Simulation summary

Calculations on InGaZnO4:Sn (R3m, 25% substitution on the Zn site, [Sn] = 3.1×10²¹ cm⁻³) (ordered uncharged dopants in a crystal with separate gallium and zinc layers, r2SCAN-optimized lattice of the undoped material, spin-orbit effects ignored) with LAK on r2SCAN geometries (remark: not checked against measurements) yield a computed center of gravity of the in-gap impurity band relative to the valence-band maximum of 2.83 eV, a computed bottom of the impurity band in the band gap, measured from the valence band maximum of 1.64 eV, a computed E_top − E_VBM for the impurity band in the gap of 3.18 eV, an electron occupancy of the impurity band in the bandgap of 100 %, a dopant (Sn) contribution to the in-gap defect band of 29 % and a weight of the in-gap impurity band on the neighbors of Sn of 43 %.